r2SCAN, at 300 K with vibrations run on RbNbMoO6 (P41) finished: phonon-corrected volume V at 300 K from the r2SCAN meta-GGA = 15.98 Å³ per atom